Simulation summary

Cs₂Ge₂Se₅ in P4̄3m
functional: HSE06 with spin-orbit coupling
difference between the minimum direct gap and the fundamental gap (HSE06+SOC): 0.00 eV

Sr3Hg12TeS14 in C2
functional: HSE06 with spin-orbit coupling
difference between the minimum direct gap and the fundamental gap (HSE06+SOC): 0.00 eV